First-principles data

Formula & System & Theory & Vibrational frequency of C in the fixed host (lowest of three modes) [cm⁻¹] & Vibrational frequency of C in the fixed host (middle of three modes) [cm⁻¹] & Vibrational frequency of C in the fixed host (highest of three modes) [cm⁻¹] \\
\hline
C adsorbed on Al-terminated NiAl(100) & 1.5 C atoms per nm², energetically preferred site & rev-vdW-DF2 & 399 & 562 & 566 \\